DFT results

We ran r²SCAN + T-matrix and Boltzmann transport on a Sb-on-C substitution in 4H-SiC (4H polytype, C(h) site, q = +1, no phonon-carrier scattering, defect concentration 1×10²⁰ cm⁻³, T = 300 K, RTA) (remark: this method missed its lab check on dopants that give free carriers; the defect's scattering is probably a little low) and found that its ν at 50% cumulative κL is 2.6 THz and its Λph at 50% cumulative κph is 840 nm.